Calculated properties

(001)-oriented Tm(SeO3)Cl surface in Pnma, top layer Cl, then O | r²SCAN (remark: 4f levels left out) | occupied surface-state energy relative to the VBM: 0.85 eV | direction-averaged surface stress (tensile positive): 0.7 N/m
Zn2GeSiN4 in P21, (100) surface, ending in ZnGeN over N | r²SCAN | occupied surface-state energy relative to the VBM: 1.79 eV | depth of empty surface states below the conduction band minimum: 0.91 eV | direction-averaged surface stress (tensile positive): 3.1 N/m
ScIn(BO3)2 in R-3, (01-12) surface, ending in half a plane of O over half a plane of B2O2, half a plane of O and ScIn | r²SCAN | occupied surface-state energy relative to the VBM: 0.24 eV | depth of empty surface states below the conduction band minimum: 0.84 eV | direction-averaged surface stress (tensile positive): 1.1 N/m
(100)-oriented Tl3NbSe4 surface in I-43m, top layer 2 Se, then Tl3Nb | r²SCAN+rVV10 | occupied surface-state energy relative to the VBM: 0.14 eV | direction-averaged surface stress (tensile positive): 0.2 N/m
(110)-oriented scheelite-type barium tungstate surface in I4_1/a, top layer O, then O | r²SCAN | occupied surface-state energy relative to the VBM: 0.59 eV | direction-averaged surface stress (tensile positive): 0.7 N/m
(011)-oriented zinc arsenate surface in P2_1/c, top layer O (out of AsO), then Zn, O, As (out of AsO) and O | r²SCAN | occupied surface-state energy relative to the VBM: 0.36 eV | direction-averaged surface stress (tensile positive): 0.9 N/m
(100)-oriented Co2Si-type distrontium germanide surface, top layer Sr, then Sr and 2 Ge | r²SCAN | occupied surface-state energy relative to the VBM: 0.14 eV | depth of empty surface states below the conduction band minimum: 0.20 eV | direction-averaged surface stress (tensile positive): 1.1 N/m
(100)-oriented Ba3Ti2O7 surface in I4/mmm, top layer Ba3Ti2O7, then Ba3Ti2O7 | r²SCAN | occupied surface-state energy relative to the VBM: 1.05 eV | direction-averaged surface stress (tensile positive): 2.0 N/m
(10-1)-oriented Ca2MgMoO6 surface in P2_1/c, top layer O, then O | r²SCAN | occupied surface-state energy relative to the VBM: 0.61 eV | direction-averaged surface stress (tensile positive): 0.1 N/m
(110)-oriented BaMg2Si2O7 surface in C2/c, top layer a half-occupied layer of O, then O | r²SCAN | occupied surface-state energy relative to the VBM: 1.15 eV | depth of empty surface states below the conduction band minimum: 0.13 eV | direction-averaged surface stress (tensile positive): 0.0 N/m
(1-20)-oriented Gd4Hf3O12 surface in P-1, top layer O, then O, O and O | r²SCAN | occupied surface-state energy relative to the VBM: 0.35 eV | depth of empty surface states below the conduction band minimum: 0.41 eV | direction-averaged surface stress (tensile positive): 2.7 N/m
(111)-oriented zinc sulphate surface in Cmcm, top layer a half-occupied layer of Zn, then O | r²SCAN | occupied surface-state energy relative to the VBM: 0.50 eV | direction-averaged surface stress (tensile positive): -0.4 N/m
(100)-oriented C8H10K2N2Zn surface in C2/c, top layer a half-occupied layer of K, then H | r²SCAN+rVV10 | occupied surface-state energy relative to the VBM: 0.32 eV | direction-averaged surface stress (tensile positive): -0.1 N/m
(101)-oriented potassium cadmium trichloride surface in Pnma, top layer Cl, then K | r²SCAN+rVV10 | occupied surface-state energy relative to the VBM: 0.40 eV | direction-averaged surface stress (tensile positive): 0.2 N/m
(010)-oriented Zn3BeO4 surface in Pmn2_1, top layer O, then Zn | r²SCAN | occupied surface-state energy relative to the VBM: 0.56 eV | direction-averaged surface stress (tensile positive): -1.4 N/m
(100)-oriented LaAuO3 surface in Pbcm, top layer LaO2, then O | r²SCAN | occupied surface-state energy relative to the VBM: 0.29 eV | depth of empty surface states below the conduction band minimum: 0.21 eV | direction-averaged surface stress (tensile positive): 0.0 N/m